{"compound": "cubic yttrium oxide", "system": "Bi substitutional on Y, charge +1, spin 1/2, on the Y site with 6 O at a mean 2.28 Å, about S6 symmetry, nucleus: Y with 6 O at 2.22 to 2.37 Å, 3.55 Å from the atom with the most spin, mean of 6 alike", "method": "r²SCAN on HSE06 geometries", "remark": "this charge is never the stable one; the isotropic part lacks core polarization", "A_iso(⁸⁹Y) [MHz]": 0.70, "⁸⁹Y uniaxial hyperfine constant (A∥ − a_iso)/2 [MHz]": -0.12}